Calculated properties

formula  symmetry  theory  result  experimental value
MnNi2Se3  No. 59  r²SCAN+rVV10  D_calc 5.66 g/cm³; ΔE vs. competing phases 124 meV atom⁻¹; crystal binding energy relative to isolated atoms 3.97 eV/atom; total DOS at the Fermi energy 0.42 per eV per atom  -
CuRh2Mo  No. 119  DFT (r2SCAN)  D_calc 11.15 g/cm³; ΔE vs. competing phases 140 meV atom⁻¹; crystal binding energy relative to isolated atoms 5.15 eV/atom; total DOS at the Fermi energy 0.74 per eV per atom  -
YCuNiS4  Pc  r²SCAN+rVV10  D_calc 4.60 g/cm³; ΔE vs. competing phases 67 meV atom⁻¹; crystal binding energy relative to isolated atoms 4.74 eV/atom  -
Cu5LaSi  No. 62  DFT (r2SCAN)  D_calc 7.58 g/cm³; ΔE vs. competing phases 127 meV atom⁻¹; crystal binding energy relative to isolated atoms 4.18 eV/atom; total DOS at the Fermi energy 0.31 per eV per atom  -
RhBa3Se5  No. 193  DFT (r2SCAN)  D_calc 5.92 g/cm³; ΔE vs. competing phases 301 meV atom⁻¹; crystal binding energy relative to isolated atoms 4.15 eV/atom; total DOS at the Fermi energy 0.64 per eV per atom  -
Al3Si  No. 11  DFT (r2SCAN)  D_calc 2.64 g/cm³; ΔE vs. competing phases 96 meV atom⁻¹; crystal binding energy relative to isolated atoms 3.76 eV/atom; total DOS at the Fermi energy 0.35 per eV per atom  -
Ba9B60O20  No. 5  DFT (r2SCAN)  D_calc 4.14 g/cm³; ΔE vs. competing phases 57 meV atom⁻¹; crystal binding energy relative to isolated atoms 6.31 eV/atom  -
SbSiTe4  No. 147  r²SCAN+rVV10  D_calc 5.63 g/cm³; ΔE vs. competing phases 22 meV atom⁻¹; crystal binding energy relative to isolated atoms 3.03 eV/atom; total DOS at the Fermi energy 0.08 per eV per atom  -
manganese(II) bromide (MnBr2)  No. 160  r²SCAN+U+rVV10  D_calc 4.29 g/cm³  MnBr2 (P-3m1): density = 4.385 g/cm³ (298 K, specific gravity 25/4 C)
Tc3MnSr2O9  No. 62  r²SCAN+U  D_calc 6.23 g/cm³; ΔE vs. competing phases 41 meV atom⁻¹  -
Ti4Te5  No. 139  r²SCAN+rVV10  D_calc 6.55 g/cm³; ΔE vs. competing phases 213 meV atom⁻¹; crystal binding energy relative to isolated atoms 4.23 eV/atom; total DOS at the Fermi energy 0.59 per eV per atom  -
AuSnO(BO3)  Pnma  r²SCAN+rVV10  D_calc 7.07 g/cm³; ΔE vs. competing phases 233 meV atom⁻¹; crystal binding energy relative to isolated atoms 5.11 eV/atom  -
Bi2RhCo  No. 164  r²SCAN+rVV10  D_calc 11.73 g/cm³; ΔE vs. competing phases 226 meV atom⁻¹; crystal binding energy relative to isolated atoms 3.92 eV/atom; total DOS at the Fermi energy 0.63 per eV per atom  -
Re2Ru3Os2Ir5  Pm  DFT (r2SCAN)  D_calc 19.92 g/cm³; ΔE vs. competing phases 0 meV atom⁻¹; crystal binding energy relative to isolated atoms 7.30 eV/atom; total DOS at the Fermi energy 0.66 per eV per atom  -
Bi2MnHfS6  C2/m  r²SCAN+rVV10  D_calc 6.41 g/cm³; ΔE vs. competing phases 16 meV atom⁻¹; crystal binding energy relative to isolated atoms 4.34 eV/atom  -
Ti2GaSiN5  No. 11  DFT (r2SCAN)  D_calc 4.62 g/cm³; ΔE vs. competing phases 115 meV atom⁻¹; crystal binding energy relative to isolated atoms 5.78 eV/atom  -
ZrRhSbSe5  No. 10  r²SCAN+rVV10  D_calc 5.93 g/cm³; ΔE vs. competing phases 173 meV atom⁻¹; crystal binding energy relative to isolated atoms 4.23 eV/atom; total DOS at the Fermi energy 0.29 per eV per atom  -
Ga4Fe  No. 220  DFT (r2SCAN)  D_calc 6.22 g/cm³; ΔE vs. competing phases 64 meV atom⁻¹; crystal binding energy relative to isolated atoms 3.22 eV/atom; total DOS at the Fermi energy 0.22 per eV per atom  -
Pt8ReO4(PO4)(SO4)6  P2  DFT (r2SCAN)  D_calc 6.17 g/cm³; ΔE vs. competing phases 33 meV atom⁻¹; crystal binding energy relative to isolated atoms 4.51 eV/atom  -
Sn3Ba3N4  No. 107  DFT (r2SCAN)  D_calc 5.36 g/cm³; ΔE vs. competing phases 174 meV atom⁻¹; crystal binding energy relative to isolated atoms 3.95 eV/atom; total DOS at the Fermi energy 0.44 per eV per atom  -
RuTiS3  No. 2  r²SCAN+rVV10  D_calc 4.85 g/cm³; crystal binding energy relative to isolated atoms 5.31 eV/atom  -
Zn4CoMnGe3Te9  Cm  DFT (r2SCAN)  D_calc 5.62 g/cm³; crystal binding energy relative to isolated atoms 2.84 eV/atom  -
Cu3SiO3  No. 1  DFT (r2SCAN)  D_calc 5.15 g/cm³; ΔE vs. competing phases 84 meV atom⁻¹; crystal binding energy relative to isolated atoms 4.98 eV/atom; total DOS at the Fermi energy 0.11 per eV per atom  -
FeSeF7  No. 164  r²SCAN+U+rVV10  D_calc 3.32 g/cm³; ΔE vs. competing phases 36 meV atom⁻¹  -